First-principles data

BeNiW (111) [No. 62], spin-paired calculation
functional: r2SCAN
surface energy γ: 3.44 J/m2

Ti6MnGe [P-4m2]
functional: r2SCAN
D_calc: 5.33 g/cm³
energy above the convex hull of competing phases: 40 meV atom⁻¹
energy of cohesion: 4.64 eV per atom
N(EF): 0.89 per eV per atom

Ru₄VSi₃ [No. 229]
functional: r2SCAN
D_calc: 8.93 g/cm³
energy above the convex hull of competing phases: 9 meV atom⁻¹
energy of cohesion: 6.13 eV per atom
N(EF): 0.36 per eV per atom

MoVTi₂Te₅ [No. 2]
functional: r2SCAN+rVV10
V/N: 23.9 A^3/atom

MgB2C4 [C2/c], (001) surface
functional: r2SCAN
remark: may be polar
surface energy γ: 1.36 J/m2

Li₃Te₂ [No. 129]
functional: r2SCAN
ΔHf: -0.96 eV per atom

YPtAuCd [F-43m]
functional: r2SCAN+rVV10
shear modulus: 25.6 GPa
elastic modulus: 71.6 GPa

Pb₅O₄ [No. 85]
functional: r2SCAN+rVV10
magnetization M: 0.00 μB/atom

Pt3Ga2As [Pnma], (021) surface
functional: r2SCAN
workfunction: 4.76 eV

ZrScMgN₃ (112̄0) [No. 156]
functional: r2SCAN
surface energy γ: 2.75 J/m2

Be₄ZrC₃ (101̄4) [No. 166]
functional: r2SCAN
surface energy γ: 1.42 J/m2

SnMo2Se5 [P21/m]
functional: r2SCAN+rVV10
V/N: 24.5 A^3/atom

Ti3TaC4 [P4/mmm]
functional: r2SCAN
bulk modulus K: 284 GPa

PrEuTiO4 [Cc]
functional: PET-OMat, harmonic, on a structure that the potential relaxed and DFT didn't
lowest zone-center optical phonon frequency (MLIP, imaginary shown as negative): 56 cm⁻¹
highest zone-centre mode wavenumber from an ML force field neglecting LO/TO splitting: 596 cm⁻¹
lowest cell-doubling zone-boundary phonon frequency (MLIP, imaginary modes shown as negative): 36 cm⁻¹
largest imaginary phonon frequency from a machine-learning potential (given as negative, 0 if none): 0 cm⁻¹
maximum phonon frequency (machine-learning potential): 596 cm⁻¹
first moment of the normalised phonon DOS from a machine-learned potential: 264 cm⁻¹

NiAs₂O₆ [No. 162]
functional: r2SCAN+U
magnetization M: 0.00 μB/atom

Ba₃Sc₂GeV₂AsO₅ [No. 107]
functional: r2SCAN
V/N: 18.1 A^3/atom

copper diselenite [No. 15]
functional: r2SCAN+U+rVV10
calculated lowest direct bandgap: 2.17 eV

CuTa2O6 [P21/c]
functional: r2SCAN
bulk modulus K: 193 GPa

HfW4N5 [R-3m]
functional: r2SCAN
magnetization M: 0.00 μB/atom

Mo₂Nb₂Ba₃O₁₂ [No. 43]
functional: r2SCAN
bulk modulus K: 172 GPa

Zr4MnRh3 [Im-3m]
functional: r2SCAN
magnetization M: 0.00 μB/atom

FeLi₂O₃ [No. 12]
functional: r2SCAN+U
ΔHf: -1.84 eV per atom

Fe₃N₃H₂ [No. 1]
functional: r2SCAN
maximum on-site magnetic moment: 3.23 μ_B
saturation magnetic polarisation Js: 0.00 T
magnetic energy difference ΔE = E_other − EFM (lowest-energy other order): -307 meV per magnetic atom

magnesium metaborate (100) [No. 15]
functional: r2SCAN
surface energy γ: 0.40 J/m2

SrMnO2(SO4) [P21/c]
functional: r2SCAN+U
V/N: 12.7 A^3/atom

SnInSb [No. 8], spin-paired calculation
functional: r2SCAN+rVV10
V/N: 35.0 A^3/atom

Ni₂P₂O₆·10H₂O [No. 8]
functional: r2SCAN+rVV10
maximum on-site magnetic moment: 1.68 μ_B
saturation magnetic polarisation Js: 0.00 T
magnetic energy difference ΔE = E_other − EFM (lowest-energy other order): -3 meV per magnetic atom

half-Heusler TiNiGe [F-43m]
functional: r2SCAN
bulk modulus K: 160 GPa

Y2CoSe4 [Fd-3m]
functional: r2SCAN+rVV10
ΔHf: -1.57 eV per atom

Mn7Fe16O32 [P-1]
functional: r2SCAN+U
V/N: 11.1 A^3/atom

BaLa5Ga3 [Amm2]
functional: r2SCAN
V/N: 32.1 A^3/atom

Sc₃O₄ [No. 150]
functional: r2SCAN
D_calc: 3.92 g/cm³
energy above the convex hull of competing phases: 80 meV atom⁻¹
energy of cohesion: 6.94 eV per atom
N(EF): 0.06 per eV per atom